First-principles data

[r²SCAN-D4//ωB97X-D3(BJ)] the gas-phase dissociative ionization e⁻ + ZnEt2(OH2) → ZnEt2 + H2O⁺ + 2 e⁻ (remark: not checked against measurements): thermochemical threshold E_th(0 K) = 12.60 eV
[r²SCAN] In-Zn-O in the amorphous phase (In:Zn at. ratio 1:3), Zn atom (bonded to 4 O; 3.52 Å from the defect) at an O vacancy holding one H (charge -1; as H on metal; the missing O was bonded to 1 In and 3 Zn; nearest metals Zn at 1.5 Å, Zn at 1.8 Å, In at 2.0 Å, Zn at 2.5 Å and Zn at 3.1 Å) (remark: such values missed their lab check; a learned potential made the glass; it may ionize in a larger cell; metals trap two of the electrons, and in HSE06 such forms are almost never as stable as charge +1): ⁶⁷Zn NQCC (C_Q) = 46.1 MHz, η_Q = 0.09
[CCSD(T)//ωB97X-D3(BJ)] dissociative electron ionisation of an isolated SbS molecule into Sb⁺, neutral S and 2 outgoing electrons (remark: not checked against measurements; an atom's spin-orbit lowering may be too small): thermochemical threshold E_th(0 K) = 12.18 eV
[optB88-vdW//rev-vdW-DF2] CFCOH(ads) → CFCO(ads) + H(ads) on the Cu(111) surface (remark: the same calculation in rev-vdW-DF2 missed its lab check): E_TS − E_IS, with the adsorbed reactant as initial state = 1.47 eV, E_TS − E(gas-phase reactant) = -1.16 eV
[r²SCAN+rVV10 with HSE06 band edges] molybdenite (MoS₂) (P6₃/mmc), substitutional Cr on the Mo site (Cr_Mo) (remark: this method missed its lab check): highest thermodynamically stable charge state = 0.00 e, lowest thermodynamically stable charge state = -1 e
[rev-vdW-DF2] cyclo[CH(CH(CH3)2)CH2CH2CH(CH3)CH2CH2] adsorbed on Ru(0001): largest C-C bond length inside the adsorbate = 1.54 Å, intra-adsorbate C–H bond length = 1.14 Å
[ωB97M-V without VV10//ωB97X-D3(BJ)] gaseous Si(CH2tBu)F3, name: trifluoro(neopentyl)silane: electric dipole moment = 2.71 D
[r²SCAN] diffusion of the Ti self-interstitial along the coincidence interface of C54 TiSi2(001) with Ru(0001), matched at 1:3 surface cells, rotated by 29.9°, Ru strained by 2% and 1.4%, with a the shortest axis and c the longest (remark: this method missed its lab check; an idealized interface; metastable, as the host can rebuild around the defect; the defect's lowest form includes an antisite, and might come apart; a path might leave an antisite behind): activation energy for migration along [110] = 1.92 eV, activation energy for in-plane migration normal to [110] = 1.92 eV, lowest-direction migration energy relative to bulk = 0.84 eV, migration barrier in the easiest direction minus the bulk's, plus the segregation energy = 0.25 eV
[TASK] an O vacancy near the interface of Al2O3 on Al0.25Ga0.75N(0001), 3.9 Å into the amorphous Al2O3 from interface 2, the N face, (000-1), of Al0.25Ga0.75N against Al2O3, at a site bonded to 4 Al (remark: one site in one model; shallow levels aren't counted; a lower structure may be missing): most stable defect charge state with the Fermi energy at the valence-band maximum of Al₀.₂₅Ga₀.₇₅N = 2 e, stable defect charge state at E_F = E_C of Al₀.₂₅Ga₀.₇₅N = 0.00 e
[B2GP-PLYP-D3(BJ)//ωB97X-D3(BJ)] gaseous InH(OH2), name: aquahydridoindium (remark: not checked against measurements): VIE = 7.61 eV, adiabatic IP = 7.18 eV, AEA (anion consists of loosely bound fragments) = 0.40 eV, anion VDE (anion is a weakly bound complex of fragments) = 0.63 eV
[rev-vdW-DF2] CO adsorbed on Rh(211) precovered with 15.0 O per nm², 1.07 nm² cell (remark: an adsorbed state may be short-lived; the search may have missed a lower arrangement of the layer): minimum bond length from adsorbed-species carbon to surface rhodium = 2.05 Å, intra-adsorbate C–O bond length = 1.15 Å
[r²SCAN ΔSCF on r²SCAN+rVV10 geometries] bare monoclinic-phase HfO₂ (1̄11) substrate, F atom (in F5Mo; bonded to Mo; one of 3 alike) of reacted MoF6 (split into F5Mo (on Hf and O) and F (on Hf)), coverage 0.76 per nm² (remark: not checked against measurements; other products may be lower): initial-state F 1s chemical shift referenced to Mo-bonded F in the free MoF₆ molecule = -1.28 eV